DFT (LDA) run on intermetallic Nb2Mo4IrPt [Pm], -0.8% axial strain in the [010] direction finished: maximum first-shell bond length around platinum = 2.811 Å, average strain perpendicular to the loading direction = 0.207 %
DFT-PBEsol run on PtPdSi2 [Pmc21] finished: maximum first-shell bond length around platinum = 2.896 Å
DFT-PBE run on intermetallic MnPtNi2 [Pmm2], biaxially strained by -2.4% in the (010) plane finished: maximum first-shell bond length around platinum = 2.733 Å, strain along the (010) plane normal = 2.508 %
DFT-PBEsol run on intermetallic Pt4Pd [C2/m], biaxially strained by -1% in the (001) plane finished: maximum first-shell bond length around platinum = 2.790 Å, strain along the (001) plane normal = 1.364 %
DFT-PBE run on intermetallic RuFe5Pt2 [Cmmm] finished: maximum first-shell bond length around platinum = 2.697 Å
DFT-r2SCAN run on IrPtSi2 [Pmn21], +1% uniaxial strain along [100] finished: maximum first-shell bond length around platinum = 3.011 Å, average strain perpendicular to the loading direction = -0.261 %
DFT-PBEsol run on Fe4PtNi3 [C2/m], +1% biaxial strain in the (001) plane finished: maximum first-shell bond length around platinum = 2.566 Å, strain along the (001) plane normal = -0.587 %
DFT-PBEsol run on Pt2GeSi [Pmn21], +2% biaxial strain in the (010) plane finished: maximum first-shell bond length around platinum = 2.988 Å, strain along the (010) plane normal = -2.237 %
DFT-r2SCAN run on intermetallic PtSn4 [Ccce], biaxially strained by +1.5% in the (001) plane finished: maximum first-shell bond length around platinum = 2.822 Å, strain along the (001) plane normal = -1.112 %
DFT-PBEsol run on Pt3Ta2Se8 (platinum tantalum selenide) [Pbam] finished: maximum first-shell bond length around platinum = 2.887 Å
DFT-r2SCAN run on intermetallic WPt [Pmma], biaxially strained by -2% in the (100) plane finished: maximum first-shell bond length around platinum = 2.790 Å, strain along the (100) plane normal = 1.161 %
DFT-PBEsol run on IrPtNi6Si8 (iridium platinum nickel silicide) [Pm], biaxially strained by +1.2% in the (001) plane finished: maximum first-shell bond length around platinum = 2.761 Å, strain along the (001) plane normal = -1.220 %
DFT-PBEsol run on PtPd3Ni2Si3 [Amm2] finished: maximum first-shell bond length around platinum = 2.430 Å
DFT-PBE run on PtNi3Si4 [Pm], at 5 GPa finished: maximum first-shell bond length around platinum = 2.758 Å, volumetric strain = -2.763 %
DFT-PBEsol run on Pt3Ge2 (platinum germanide) [Cmcm], +1.2% axial strain in the [010] direction finished: maximum first-shell bond length around platinum = 2.942 Å, average strain perpendicular to the loading direction = -0.467 %
DFT-PBE run on MnP-type PtGe [Pnma], +2% uniaxial strain along [010] finished: maximum first-shell bond length around platinum = 3.043 Å, average strain perpendicular to the loading direction = -0.727 %
DFT-PBEsol run on intermetallic Pt2AgZn [Pmmm], biaxially strained by +2% in the (100) plane finished: maximum first-shell bond length around platinum = 3.131 Å, strain along the (100) plane normal = -1.692 %
DFT-PBEsol run on HfPtSi [Pnma], +0.5% biaxial strain in the (001) plane finished: maximum first-shell bond length around platinum = 3.078 Å, strain along the (001) plane normal = -0.349 %
DFT-PBE run on intermetallic MnFePtCo5 [Pmmm] finished: maximum first-shell bond length around platinum = 2.617 Å
DFT-PBEsol run on ZrTi2PtSi4 [Pm], -0.5% biaxial strain in the (001) plane finished: maximum first-shell bond length around platinum = 2.892 Å, strain along the (001) plane normal = 1.037 %
DFT-PBEsol run on PtIr2Al6 [Pmmm], +1% biaxial strain in the (001) plane finished: maximum first-shell bond length around platinum = 2.833 Å, strain along the (001) plane normal = -0.499 %
DFT-PBEsol run on intermetallic Ni2PtPd [C2/m], biaxially strained by -1% in the (001) plane finished: maximum first-shell bond length around platinum = 2.677 Å, strain along the (001) plane normal = 1.071 %
DFT-PBE run on PtGe2 [Pnnm], -0.5% biaxial strain in the (100) plane finished: maximum first-shell bond length around platinum = 2.571 Å, strain along the (100) plane normal = 0.478 %
DFT-PBEsol run on intermetallic RhCoPt2 [C2/m], +1% axial strain in the [001] direction finished: maximum first-shell bond length around platinum = 2.734 Å, average strain perpendicular to the loading direction = -0.287 %
rev-vdW-DF2 run on HfPtS4 (hafnium platinum sulfide) [P2/m], biaxially strained by +2.4% in the (100) plane finished: maximum first-shell bond length around platinum = 2.453 Å, strain along the (100) plane normal = -2.208 %
DFT-PBEsol run on PtPd3Ge4 (platinum palladium germanide) [Pm], biaxially strained by -1% in the (001) plane finished: maximum first-shell bond length around platinum = 2.976 Å, strain along the (001) plane normal = 1.243 %
DFT-PBEsol run on FeRhPtAl [Pmmm], +3% uniaxial strain along [010] finished: maximum first-shell bond length around platinum = 2.862 Å, average strain perpendicular to the loading direction = -1.044 %
DFT-PBEsol run on Pt2GaBi [Pmmn], -3% biaxial strain in the (001) plane finished: maximum first-shell bond length around platinum = 2.973 Å, strain along the (001) plane normal = 5.176 %
DFT-PBE run on intermetallic Ru4PtCu4Al3 [Cm], biaxially strained by +1% in the (001) plane finished: maximum first-shell bond length around platinum = 2.617 Å, strain along the (001) plane normal = -1.115 %
DFT-PBEsol run on intermetallic FePt2Mn [Pmmm] finished: maximum first-shell bond length around platinum = 2.748 Å
DFT-PBE run on intermetallic FePtPdNi [Pmmm] finished: maximum first-shell bond length around platinum = 2.728 Å
DFT-PBE run on PtNiGe2 (platinum nickel germanide) [Pmc21], +1% axial strain in the [001] direction finished: maximum first-shell bond length around platinum = 2.936 Å, average strain perpendicular to the loading direction = -0.391 %